SnGeSiS6 (#1) | r²SCAN+rVV10 | cell volume per atom 23.0 A^3/atom
YCo (#141) | r2SCAN | compression modulus 74 GPa
SrLa2NiTe5 (#11) | r2SCAN | ΔH_f -1.47 eV per atom
Y2Cr2S5 (Pca21) | r²SCAN+rVV10 | ΔH_f -1.72 eV per atom
Tb3SnB (Pm-3m), (210) surface | r2SCAN | surface formation energy 1.37 J m-2
Be3Sc2Hf3O12 (#230) | r2SCAN | mass per unit volume 7.14 g/cm³ | E_coh 7.07 eV per atom
Ru3B4 (#194) | r2SCAN | mass per unit volume 8.61 g/cm³ | energy relative to competing phases -4 meV/atom | E_coh 6.60 eV per atom | electronic density of states at the Fermi level N(E_F) 0.23 per eV per atom
B2CO5 (#36) | HSE06 | theoretical E_gap 9.47 eV
Li2Al3AsS4 (#119) | the RPA on formation and cohesion (on r²SCAN's orbitals) | E_coh (RPA) 3.96 eV per atom
ReN2 (Fd-3m) | r2SCAN | theoretical E_gap 0.00 eV
Hf7Ta7O12H10 (#115) | a learned potential, on a structure that the potential relaxed and DFT didn't | volume of the MLFF-optimized structure without DFT optimization 10.19 A^3/atom | MLFF formation energy E_form of the MLFF-optimised structure without DFT re-optimisation -1.994 eV per atom | machine-learned force field energy above the hull of competing phases (MLFF-optimised geometry, not optimised by DFT) 80 meV/atom
Mn3O5 (P-1) | r²SCAN+U | mass per unit volume 4.91 g/cm³ | energy relative to competing phases 38 meV/atom | electronic density of states at the Fermi level N(E_F) 0.24 per eV per atom
Pa2GeTe (#166) | HSE06 | theoretical E_gap 0.00 eV
Fe2ScSbS5 (C2/m) | r²SCAN+rVV10 | largest atomic magnetic moment 3.40 Bohr magnetons | saturation magnetization 0.00 T | FM stabilisation energy against the most favourable competing order -61 meV per magnetic atom
FrPtTlSb2 (#63) | r2SCAN | ΔH_f -0.39 eV per atom
LiTl2CuSiTe4 (#46) | HSE06 with spin-orbit coupling | theoretical E_gap 0.51 eV